{"compound": "PmCuOS", "space_group": "P4/nmm", "method": "r²SCAN", "volume [Å³ per atom]": 16}
{"compound": "RbYbCl3", "space_group": "P6_3/mmc", "method": "r2SCAN+rVV10 shifted to the HSE06 gap", "n_∞": 1.71, "high-frequency dielectric constant ε_∞": 2.91, "n(589 nm)": 1.78, "long-wavelength birefringence": 0.152, "Δn at 589 nm": 0.270, "threshold energy for direct absorption of 1 per micrometer [eV]": 2.61}